{"compound": "low-density amorphous InGaZnO4 (5.53 g/cm³)", "system": "O atom (bonded to 3 In and 1 Zn; 3.44 Å from the defect) at an O vacancy holding one H (charge -1; as H on metal; the missing O was bonded to 1 Ga and 2 Zn; nearest metals Ga at 1.8 Å, Zn at 2.1 Å, Zn at 2.6 Å, In at 2.9 Å and Ga at 3.1 Å)", "method": "LAK on r2SCAN geometries", "remark": "such values missed their lab check; a learned potential made the glass; the structure isn't a minimum in HSE06; it may ionize in a larger cell; metals trap two of the electrons, and in HSE06 such forms are almost never as stable as charge +1; includes a lasting rearrangement of the glass", "quadrupole coupling C_Q of ¹⁷O [MHz]": 1.75}